Relaxed structures from a DFT study of these cases:
- a Si vacancy with added H near the interface of Si3N4 on Si(001)
- a Si vacancy near the interface of Si3N4 on Si(001)

They can include metastable forms and reference structures, such as a clean host or a free molecule. Learned potentials proposed many of the starting structures, and made any amorphous part.

A periodic cell (H19N72Si162, charge +1), relaxed in r2SCAN:
253
Lattice="11.5491 0 0 0 11.5491 0 0.5542 0.4135 28.1478" pbc="T T T"
N 6.873 3.531 0.03
Si 6.571 8.953 0.041
N 11.414 5.03 0.098
N 6.571 10.641 0.128
H 0.107 6.001 0.257
N 4.048 3.935 0.465
N 4.169 0.227 0.579
Si 9.726 0.46 0.792
Si 9.932 4.563 0.978
Si 9.727 8.47 0.968
Si 2.491 3.458 1.143
Si 5.65 3.799 1.21
Si 2.561 11.52 1.238
Si 2.827 7.725 1.318
Si 5.659 11.416 1.414
Si 5.221 7.837 1.543
Si 9.979 2.374 2.212
Si 2.137 5.664 2.332
Si 9.78 6.397 2.372
Si 5.896 5.811 2.502
Si 9.641 10.209 2.479
Si 6.005 1.92 2.576
Si 2.177 9.635 2.57
Si 2.279 1.807 2.705
Si 5.728 9.677 2.931
Si 8.051 2.167 3.718
Si 0.199 6.058 3.685
Si 0.212 2.154 3.78
Si 7.886 6.054 3.762
Si 0.111 9.886 3.753
Si 3.977 5.774 3.878
Si 7.839 9.849 3.948
Si 4.158 1.933 4.052
Si 3.85 9.735 4.216
Si 0.196 4.118 5.098
Si 7.944 4.087 5.109
Si 0.186 7.927 5.121
Si 0.178 0.227 5.177
Si 7.906 0.274 5.214
Si 7.869 7.886 5.236
Si 4.06 3.932 5.293
Si 3.962 7.699 5.31
Si 4.016 0.124 5.487
Si 2.074 4.04 6.55
Si 6.036 4.041 6.549
Si 9.846 4.073 6.507
Si 9.839 7.855 6.533
Si 9.826 0.181 6.581
Si 2.03 7.85 6.598
Si 5.945 7.841 6.586
Si 2.021 0.205 6.674
Si 6.027 0.189 6.671
Si 9.828 2.157 7.889
Si 2.066 5.94 7.949
Si 5.983 5.94 7.949
Si 9.834 5.958 7.938
Si 9.826 9.765 7.92
Si 2.051 2.16 7.963
Si 5.997 2.153 7.958
Si 2.077 9.77 7.957
Si 5.989 9.758 7.955
Si 4.022 2.162 9.261
Si 7.935 2.158 9.29
Si 11.701 2.155 9.326
Si 0.191 5.946 9.347
Si 4.02 5.977 9.269
Si 7.904 5.974 9.302
Si 7.915 9.726 9.301
Si 11.727 9.733 9.332
Si 4.03 9.771 9.276
Si 4.049 0.19 10.544
Si 7.939 0.17 10.536
Si 11.696 0.179 10.591
Si 4.029 4.078 10.638
Si 11.713 4.045 10.737
Si 7.916 4.081 10.677
Si 7.875 7.841 10.742
Si 4.023 7.862 10.692
Si 11.736 7.835 10.76
Si 6.008 0.19 11.83
Si 2.128 11.702 11.893
Si 5.952 4.121 11.985
Si 9.806 11.669 11.961
Si 2.163 4.128 12.078
Si 9.805 4.077 12.101
Si 9.797 7.785 12.11
Si 2.139 7.87 12.128
Si 5.909 7.872 12.107
Si 1.862 2.088 13.116
Si 5.956 2.11 13.138
Si 9.761 2.057 13.259
Si 9.787 9.759 13.349
Si 5.949 9.926 13.296
Si 2.09 9.891 13.369
Si 5.898 5.93 13.52
Si 9.798 5.921 13.604
Si 2.124 5.963 13.591
H 4.699 2.057 13.943
Si 7.811 2.015 14.539
Si 11.688 2.016 14.633
Si 4.04 10.298 14.624
Si 7.852 9.751 14.672
Si 11.693 9.781 14.709
Si 7.798 5.851 14.922
Si 4.032 5.928 15.018
Si 11.76 5.927 14.994
Si 4.107 8.337 15.932
Si 7.828 11.716 15.934
Si 11.621 11.703 16.036
Si 7.842 3.742 16.081
Si 11.734 3.798 16.119
Si 7.758 7.878 16.14
Si 3.965 0.708 16.237
Si 11.833 7.985 16.246
Si 3.975 3.295 16.695
H 9.605 9.791 17.127
Si 9.666 0.682 17.302
Si 9.787 3.161 17.286
Si 9.729 8.303 17.308
Si 5.882 8.537 17.449
Si 2.355 8.683 17.396
Si 6.011 11.721 17.421
Si 1.96 11.796 17.444
Si 6.208 3.144 17.699
Si 1.774 3.225 17.8
N 6.018 10.137 18.171
N 2.097 10.243 18.262
N 6.379 1.506 18.512
N 1.509 1.59 18.536
N 2.765 7.421 18.528
N 5.638 7.364 18.703
H 6.375 6.667 18.769
N 9.801 3.992 18.878
H 11.585 7.165 18.89
H 6.703 10.103 18.936
N 6.659 4.311 18.956
N 1.334 4.489 18.958
N 4.021 5.079 19.426
Si 4.174 6.814 19.392
N 11.114 9.894 19.446
Si 9.898 11.152 19.434
Si 1.355 7.32 19.534
Si 9.806 8.71 19.618
Si 8.232 4.06 19.698
Si 11.324 4.232 19.779
Si 1.23 10.141 19.804
Si 0.715 1.335 20.116
N 8.719 10.061 20.119
Si 5.368 4.278 20.19
N 10.608 0.838 20.321
Si 6.452 1.666 20.265
Si 2.478 4.878 20.266
N 1.631 8.718 20.541
H 9.989 1.61 20.551
N 7.839 2.622 20.655
N 5.116 2.678 20.701
N 0.474 2.907 20.684
N 1.754 6.321 20.808
N 1.566 11.514 20.84
H 4.012 10.256 20.876
N 9.295 7.756 20.988
N 8.397 5.053 21.102
H 6.105 8.617 21.095
N 4.162 7.162 21.17
N 10.957 5.071 21.278
N 6.006 0.544 21.532
Si 2.585 7.718 21.525
H 6.526 5.772 21.595
Si 8.341 9.204 21.609
N 5.784 5.086 21.662
Si 9.604 6.153 21.693
N 3.098 4.362 21.813
N 6.617 9.199 21.757
N 3.99 10.389 21.889
Si 8.3 3.602 22.026
Si 11.249 3.498 22.072
Si 4.886 1.78 22.166
Si 4.293 5.696 22.212
Si 2.653 11.461 22.244
Si 5.702 10.556 22.312
N 3.171 1.565 22.368
N 9.785 2.796 22.413
H 11.602 8.771 22.497
Si 2.51 3.099 22.844
H 11.034 11.564 22.805
N 11.314 7.968 23.046
N 2.42 8.074 23.112
N 0.827 3.039 23.231
N 8.973 9.538 23.232
N 9.298 6.417 23.426
N 7.986 3.812 23.735
N 5.446 2.026 23.82
Si 9.827 8.084 23.834
N 2.107 10.83 23.819
N 10.902 11.522 23.816
N 8.228 0.943 23.863
Si 9.103 2.416 23.928
N 4.228 5.944 23.915
Si 1.111 7.423 23.93
N 6.058 10.815 24.016
N 1.366 5.78 24.087
Si 9.238 11.08 24.18
H 4.446 7.914 24.252
Si 2.677 9.237 24.322
Si 6.594 0.875 24.448
N 3.093 3.525 24.378
H 0.605 5.268 24.524
Si 8.399 5.332 24.492
Si 2.834 5.199 24.746
N 4.31 8.816 24.699
Si 0.809 11.535 24.78
Si 11.986 2.737 24.853
N 7.051 6.307 24.893
Si 5.504 5.64 25.02
N 10.279 2.506 25.094
Si 4.477 2.794 25.073
N 1.413 8.422 25.327
Si 5.563 9.763 25.3
N 1.302 1.481 25.54
N 10.107 8.395 25.557
N 5.249 4.138 25.793
N 11.954 4.082 25.909
N 8.821 10.836 25.858
N 9.128 4.896 26.021
N 6.586 1.006 26.192
N 11.901 10.706 26.151
N 3.935 1.73 26.32
Si 10.314 3.728 26.261
N 6.991 8.84 26.291
Si 11.675 9.029 26.265
Si 8.831 9.224 26.356
N 2.822 5.336 26.487
Si 6.774 7.076 26.452
N 4.757 10.575 26.535
N 5.198 6.52 26.573
Si 2.317 1.715 26.942
Si 5.047 0.632 27.004
H 4.035 10.041 27.001
Si 8.013 11.939 27.031
Si 4.45 5.062 27.07
Si 1.426 4.575 27.162
H 10.267 3.268 27.647
Si 8.592 5.09 27.687
N 7.792 6.585 27.702
Si 12.012 11.071 27.827
N 9.045 1.331 27.901
N 2.066 3.181 27.942
H 2.999 8.325 28.036
N 11.618 9.241 28.034
N 2.049 11.881 27.999
H 7.767 2.977 28.119
H 8.39 7.316 28.079
N 8.854 9.001 28.067

A periodic cell (H19N72Si162, charge +1), relaxed in r2SCAN:
253
Lattice="11.5491 0 0 0 11.5491 0 0.5542 0.4135 28.1478" pbc="T T T"
N 6.863 3.531 0.031
Si 6.565 8.952 0.042
N 11.408 5.029 0.096
N 6.565 10.64 0.132
H 0.098 6.001 0.255
N 4.036 3.935 0.467
N 4.158 0.223 0.58
Si 9.718 0.461 0.792
Si 9.926 4.56 0.978
Si 9.72 8.47 0.969
Si 2.479 3.459 1.143
Si 5.639 3.799 1.211
Si 2.549 11.52 1.241
Si 2.807 7.726 1.32
Si 5.647 11.415 1.414
Si 5.203 7.837 1.537
Si 9.966 2.373 2.213
Si 2.119 5.665 2.337
Si 9.766 6.395 2.37
Si 5.876 5.811 2.497
Si 9.626 10.209 2.478
Si 5.989 1.92 2.575
Si 2.155 9.634 2.575
Si 2.263 1.808 2.706
Si 5.707 9.676 2.927
Si 8.033 2.169 3.716
Si 0.176 6.059 3.691
Si 0.195 2.154 3.784
Si 7.864 6.054 3.753
Si 0.087 9.884 3.761
Si 3.958 5.775 3.878
Si 7.816 9.852 3.94
Si 4.142 1.936 4.052
Si 3.83 9.736 4.216
Si 0.17 4.118 5.103
Si 7.919 4.089 5.102
Si 0.153 7.925 5.135
Si 0.154 0.227 5.181
Si 7.882 0.275 5.209
Si 7.837 7.886 5.22
Si 4.036 3.934 5.294
Si 3.939 7.699 5.309
Si 3.993 0.125 5.486
Si 6.011 4.042 6.546
Si 9.811 4.077 6.507
Si 9.782 7.856 6.533
Si 9.794 0.185 6.58
Si 2.049 4.044 6.551
Si 5.923 7.841 6.584
Si 2.007 7.852 6.598
Si 1.998 0.207 6.675
Si 6.004 0.189 6.669
Si 9.794 2.16 7.888
Si 2.036 5.943 7.948
Si 5.955 5.938 7.949
Si 9.79 5.96 7.94
Si 9.789 9.768 7.917
Si 2.015 2.162 7.963
Si 5.962 2.154 7.956
Si 2.051 9.771 7.955
Si 5.962 9.757 7.954
Si 3.99 2.165 9.259
Si 7.892 2.155 9.293
Si 11.658 2.164 9.322
Si 3.994 5.981 9.266
Si 7.857 5.965 9.323
Si 11.693 5.962 9.329
Si 7.876 9.728 9.314
Si 11.686 9.738 9.315
Si 4.006 9.774 9.276
Si 3.983 0.193 10.542
Si 7.917 0.183 10.561
Si 11.671 0.169 10.562
Si 3.958 4.082 10.635
Si 7.877 4.049 10.712
Si 11.676 4.079 10.706
Si 11.721 7.843 10.749
Si 4.003 7.863 10.69
Si 7.862 7.839 10.752
Si 5.93 11.72 11.847
Si 2.048 0.185 11.87
Si 2.069 4.124 12.042
Si 5.851 4.147 12.019
Si 9.791 11.67 11.962
Si 9.783 4.077 12.101
Si 9.793 7.787 12.111
Si 2.124 7.882 12.128
Si 5.896 7.875 12.103
Si 6.178 2.118 13.049
Si 2.079 2.1 13.188
Si 9.853 2.058 13.259
Si 2.094 9.919 13.345
Si 5.951 9.91 13.319
Si 9.799 9.761 13.351
Si 5.892 5.954 13.546
Si 9.803 5.922 13.603
Si 2.118 5.956 13.564
H 3.348 2.062 13.973
Si 7.891 2.01 14.564
Si 11.771 2.023 14.603
Si 4.039 10.303 14.628
Si 7.869 9.745 14.674
Si 11.714 9.788 14.706
Si 7.809 5.85 14.922
Si 4.016 5.943 15.017
Si 11.772 5.927 14.992
Si 4.114 8.343 15.935
Si 7.856 11.701 15.947
Si 11.659 11.721 16.02
Si 7.865 3.749 16.092
Si 11.758 3.79 16.109
Si 7.771 7.873 16.143
Si 11.845 7.987 16.24
Si 4.035 0.688 16.258
Si 4.025 3.275 16.705
H 9.614 9.789 17.128
Si 9.705 0.683 17.295
Si 9.816 3.162 17.285
Si 9.745 8.302 17.308
Si 2.365 8.68 17.399
Si 6.042 11.708 17.444
Si 1.987 11.793 17.441
Si 5.898 8.53 17.452
Si 6.235 3.129 17.71
Si 1.793 3.227 17.794
N 6.065 10.121 18.185
N 2.115 10.243 18.262
N 6.422 1.496 18.527
N 1.537 1.591 18.532
N 2.777 7.418 18.529
N 5.651 7.351 18.699
H 6.378 6.642 18.75
N 9.819 3.99 18.88
H 11.596 7.163 18.893
H 6.773 10.077 18.93
N 6.68 4.308 18.958
N 1.353 4.486 18.958
N 4.036 5.075 19.427
Si 4.186 6.81 19.392
N 11.131 9.89 19.444
Si 9.918 11.15 19.428
Si 1.367 7.317 19.534
Si 9.823 8.708 19.618
Si 8.251 4.059 19.702
Si 11.342 4.232 19.78
Si 1.246 10.139 19.804
Si 0.737 1.336 20.112
N 8.736 10.062 20.116
Si 5.385 4.275 20.19
N 10.628 0.839 20.311
Si 6.474 1.663 20.274
Si 2.493 4.875 20.267
H 10.008 1.613 20.531
N 1.645 8.716 20.541
N 7.856 2.624 20.663
N 5.132 2.674 20.701
N 0.489 2.906 20.684
N 1.767 6.318 20.809
N 1.581 11.513 20.838
H 4.022 10.252 20.878
N 9.309 7.757 20.989
N 8.412 5.055 21.103
H 6.12 8.623 21.087
N 4.174 7.159 21.171
N 10.971 5.069 21.279
N 6.02 0.544 21.54
Si 2.596 7.714 21.527
H 6.536 5.774 21.594
Si 8.354 9.206 21.607
N 5.797 5.085 21.662
Si 9.617 6.154 21.695
N 3.11 4.358 21.814
N 6.63 9.201 21.754
N 4.002 10.388 21.891
Si 8.312 3.607 22.03
Si 11.26 3.495 22.071
Si 4.896 1.78 22.167
Si 4.305 5.693 22.212
Si 2.664 11.46 22.246
Si 5.713 10.555 22.314
N 3.181 1.563 22.367
N 9.796 2.798 22.418
H 11.606 8.771 22.5
Si 2.518 3.096 22.844
H 11.035 11.565 22.806
N 11.318 7.967 23.047
N 2.424 8.073 23.112
N 0.836 3.035 23.231
N 8.979 9.539 23.233
N 9.304 6.416 23.428
N 7.992 3.812 23.736
N 5.45 2.026 23.823
Si 9.831 8.084 23.837
N 2.112 10.829 23.819
N 10.905 11.521 23.817
N 8.231 0.943 23.866
Si 9.108 2.415 23.93
N 4.235 5.941 23.915
Si 1.116 7.421 23.93
N 6.063 10.812 24.019
N 1.371 5.779 24.082
Si 9.241 11.08 24.183
H 4.449 7.912 24.252
Si 2.68 9.236 24.323
N 3.097 3.524 24.379
Si 6.596 0.874 24.451
H 0.61 5.265 24.519
Si 8.403 5.332 24.495
Si 2.838 5.198 24.744
N 4.312 8.814 24.7
Si 0.812 11.534 24.78
Si 11.989 2.736 24.852
N 7.054 6.306 24.896
Si 5.508 5.637 25.023
N 10.283 2.503 25.097
Si 4.479 2.792 25.076
N 1.414 8.421 25.327
Si 5.565 9.761 25.302
N 1.303 1.48 25.539
N 10.107 8.395 25.56
N 5.25 4.137 25.798
N 11.954 4.085 25.904
N 8.821 10.836 25.861
N 9.128 4.892 26.026
N 6.582 1.003 26.195
N 11.903 10.705 26.151
N 3.933 1.729 26.321
Si 10.317 3.726 26.263
N 6.99 8.839 26.292
Si 11.675 9.028 26.265
Si 8.829 9.224 26.358
N 2.82 5.337 26.485
Si 6.774 7.075 26.454
N 4.754 10.572 26.535
N 5.198 6.518 26.574
Si 2.314 1.715 26.943
Si 5.042 0.629 27.005
H 4.034 10.037 27.001
Si 8.009 11.938 27.034
Si 4.446 5.062 27.071
Si 1.423 4.577 27.159
H 10.279 3.267 27.65
Si 8.586 5.086 27.689
N 7.791 6.584 27.705
Si 12.006 11.072 27.826
N 9.039 1.335 27.901
N 2.059 3.182 27.94
H 2.977 8.325 28.038
N 11.612 9.242 28.034
N 2.042 11.883 28
H 7.755 2.977 28.119
H 8.39 7.314 28.082
N 8.848 9.001 28.068

A periodic cell (H19N72Si162, charge +1), relaxed in r2SCAN:
253
Lattice="11.5491 0 0 0 11.5491 0 0.5542 0.4135 28.1478" pbc="T T T"
N 6.867 3.517 0.03
Si 6.568 8.938 0.041
N 11.408 5.016 0.103
N 6.559 10.627 0.123
H 0.103 5.984 0.276
N 4.044 3.923 0.467
N 4.161 0.209 0.576
Si 9.719 0.441 0.807
Si 9.925 4.54 0.977
Si 9.726 8.457 0.968
Si 2.487 3.444 1.147
Si 5.647 3.78 1.215
Si 2.552 11.504 1.238
Si 2.821 7.699 1.335
Si 5.65 11.395 1.416
Si 5.22 7.811 1.547
Si 9.97 2.348 2.225
Si 2.13 5.638 2.354
Si 9.772 6.367 2.381
Si 5.891 5.784 2.517
Si 9.637 10.178 2.499
Si 5.998 1.894 2.581
Si 2.167 9.611 2.582
Si 2.272 1.785 2.708
Si 5.725 9.65 2.937
Si 8.041 2.125 3.733
Si 0.184 6.015 3.708
Si 0.204 2.112 3.794
Si 7.881 6.012 3.782
Si 0.101 9.84 3.783
Si 3.971 5.735 3.897
Si 7.834 9.803 3.973
Si 4.15 1.895 4.06
Si 3.845 9.695 4.228
Si 7.934 4.037 5.129
Si 0.185 4.068 5.121
Si 0.169 0.186 5.203
Si 7.901 0.23 5.239
Si 0.168 7.875 5.162
Si 4.05 3.887 5.31
Si 3.953 7.656 5.332
Si 7.863 7.832 5.27
Si 4.008 0.083 5.5
Si 9.832 4.007 6.531
Si 9.817 0.134 6.617
Si 2.065 3.984 6.572
Si 6.023 3.981 6.57
Si 2.021 7.792 6.629
Si 5.933 7.779 6.619
Si 9.821 7.786 6.593
Si 6.016 0.138 6.693
Si 2.015 0.158 6.698
Si 9.823 2.104 7.94
Si 2.042 2.107 7.998
Si 5.977 2.097 7.99
Si 2.058 5.872 7.979
Si 5.966 5.865 7.984
Si 9.833 5.858 7.993
Si 2.068 9.717 7.978
Si 5.975 9.703 7.979
Si 9.821 9.717 7.963
Si 4.01 2.097 9.308
Si 7.908 2.104 9.329
Si 4.003 5.883 9.312
Si 7.881 5.88 9.344
Si 4.018 9.706 9.302
Si 7.891 9.672 9.337
Si 11.698 2.099 9.38
Si 0.198 5.823 9.402
Si 11.726 9.683 9.37
Si 4.006 11.663 10.582
Si 7.927 11.674 10.585
Si 11.728 11.671 10.64
Si 3.991 3.993 10.72
Si 4.008 7.781 10.701
Si 7.873 7.762 10.748
Si 7.887 3.989 10.765
Si 11.726 7.744 10.751
Si 0.247 3.944 10.856
Si 5.956 11.669 11.872
Si 9.806 11.632 11.979
Si 2.114 11.653 11.979
Si 5.876 4.033 12.103
Si 9.813 4.04 12.127
Si 2.111 7.71 12.115
Si 9.797 7.743 12.113
Si 5.912 7.762 12.093
Si 2.222 3.873 12.287
Si 5.966 1.996 13.23
Si 9.857 2.023 13.267
Si 2.048 9.734 13.295
Si 5.963 9.801 13.257
Si 9.794 9.721 13.355
Si 2.352 1.804 13.587
Si 2.148 5.845 13.635
Si 5.868 5.886 13.594
Si 9.8 5.903 13.616
Si 7.861 2.019 14.535
Si 4.008 10.075 14.501
Si 11.783 1.976 14.614
Si 7.848 9.725 14.659
Si 11.702 9.749 14.714
Si 7.803 5.866 14.939
Si 11.761 5.907 15.003
Si 4.01 5.992 15.141
H 3.962 3.136 15.508
Si 3.825 0.62 15.639
Si 4.081 8.282 15.925
Si 7.857 11.713 15.89
Si 11.572 11.702 16.022
Si 7.862 3.761 16.072
Si 11.726 3.774 16.09
Si 7.755 7.899 16.169
Si 11.825 7.972 16.259
Si 3.984 4.004 16.73
H 9.611 9.804 17.122
Si 5.949 0.329 17.226
Si 1.961 0.313 17.328
Si 9.642 0.684 17.306
Si 9.796 3.16 17.279
Si 9.732 8.319 17.326
Si 5.84 8.629 17.399
Si 2.353 8.727 17.373
Si 6.15 3.319 17.639
Si 1.817 3.377 17.741
N 5.823 10.304 17.977
N 2.147 10.328 18.195
N 6.21 1.625 18.393
N 1.642 1.689 18.442
N 2.776 7.481 18.525
N 5.618 7.582 18.768
N 9.82 4.026 18.856
N 6.668 4.395 18.943
N 1.34 4.585 18.943
H 11.587 7.233 18.913
H 5.96 10.32 18.986
H 6.466 7.128 19.092
N 4.038 5.171 19.431
Si 4.184 6.911 19.411
N 11.165 9.916 19.403
Si 9.944 11.171 19.406
Si 1.368 7.387 19.531
Si 9.849 8.737 19.63
Si 8.24 4.099 19.655
Si 11.342 4.283 19.756
Si 1.279 10.206 19.753
Si 0.81 1.405 20.026
N 10.701 0.906 20.179
Si 6.408 1.724 20.178
Si 5.39 4.361 20.187
N 8.801 10.101 20.16
Si 2.482 4.954 20.262
H 10.075 1.682 20.367
N 1.679 8.796 20.519
N 7.839 2.63 20.566
N 0.528 2.956 20.64
N 5.12 2.756 20.687
N 1.757 6.393 20.813
N 1.623 11.58 20.779
H 3.996 10.263 20.875
N 9.302 7.768 20.983
N 8.409 5.054 21.082
H 6.106 8.641 21.099
N 4.175 7.22 21.189
N 10.966 5.085 21.27
N 5.989 0.587 21.464
Si 2.596 7.782 21.524
H 6.546 5.817 21.642
Si 8.361 9.23 21.605
N 5.79 5.146 21.672
Si 9.608 6.16 21.685
N 6.631 9.252 21.722
N 3.1 4.416 21.802
N 3.997 10.419 21.884
Si 11.262 3.494 22.033
Si 8.319 3.582 21.97
Si 4.901 1.828 22.14
Si 4.292 5.744 22.219
Si 2.665 11.506 22.224
N 3.187 1.608 22.344
Si 5.71 10.601 22.283
N 9.8 2.763 22.352
H 11.595 8.802 22.518
Si 2.518 3.137 22.822
H 11.032 11.566 22.801
N 11.313 7.982 23.044
N 2.414 8.108 23.109
N 0.835 3.054 23.205
N 8.969 9.539 23.239
N 9.299 6.419 23.418
N 8.011 3.806 23.682
N 5.453 2.045 23.805
Si 9.826 8.085 23.835
N 2.106 10.863 23.797
N 10.898 11.521 23.81
N 8.233 0.946 23.852
Si 9.123 2.412 23.884
N 4.222 5.967 23.924
Si 1.115 7.445 23.928
N 6.059 10.841 23.993
N 1.367 5.803 24.091
H 4.438 7.928 24.242
Si 9.235 11.08 24.18
Si 2.679 9.27 24.314
Si 6.6 0.895 24.444
N 3.092 3.543 24.365
H 0.601 5.293 24.521
Si 8.397 5.321 24.47
N 4.312 8.835 24.682
Si 12.003 2.754 24.831
Si 2.83 5.215 24.751
Si 0.804 11.548 24.775
N 7.049 6.297 24.881
Si 5.5 5.643 25.021
N 10.295 2.518 25.05
Si 4.472 2.8 25.062
N 1.417 8.449 25.321
Si 5.57 9.778 25.276
N 1.302 1.492 25.531
N 10.109 8.396 25.556
N 5.245 4.139 25.788
N 11.956 4.09 25.899
N 8.816 10.836 25.857
N 9.114 4.874 26.004
N 11.893 10.72 26.148
N 6.587 1.012 26.189
Si 10.314 3.72 26.239
N 3.934 1.733 26.311
N 6.994 8.836 26.28
Si 11.674 9.04 26.261
Si 6.78 7.072 26.442
Si 8.83 9.222 26.355
N 2.821 5.336 26.493
N 4.76 10.582 26.514
N 5.203 6.517 26.575
Si 2.314 1.713 26.939
Si 5.045 0.635 26.999
H 4.053 10.035 26.987
Si 8.008 11.932 27.034
Si 4.451 5.058 27.074
Si 1.423 4.571 27.163
H 10.263 3.238 27.618
Si 8.587 5.071 27.675
N 7.801 6.574 27.688
Si 12.006 11.07 27.828
N 9.041 1.314 27.912
N 2.062 3.175 27.94
N 11.613 9.242 28.029
N 2.044 11.877 27.995
H 7.764 2.963 28.123
H 8.399 7.3 28.072
H 2.99 8.291 28.053
N 8.852 8.994 28.066
